Simulation summary

When a neutral tungsten vacancy (VW) (site 2 of 2) in orthorhombic NbW2MoS8 (Pmm2) (24-atom simulation cell) is calculated with r²SCAN+D3(BJ), the average outward displacement of the defect's nearest neighbors is 0.045 Å and the maximum host-atom displacement Δr_max is 0.099 Å.

When a (110)-cut slab of iron monoaluminide (approximately 8 Å thick) is calculated with RPBE, the magnetic moment is 0.73 μB per atom.

When rhombohedral GaAlPSb (R3m) is calculated with DFT (PBEsol), the unit-cell edge length a is 4.099 Å, the cell length c is 20.19 Å, the calculated density is 4.230 g/cm3, the avg. NN distance r_NN is 2.444 Å and the shortest interatomic distance d_min is 2.363 Å.

We ran DFT (r2SCAN) on the (11-20) surface of GaAlP2 (R3m) (7.8 Å film) and found that its ionization potential is 5.85 eV.